First-principles data

r2SCAN predicts that V2Ru4ZnSi (P4/nmm, #129) has a density of states within about 0.4 eV of the Fermi energy of 0.260 states/eV per atom.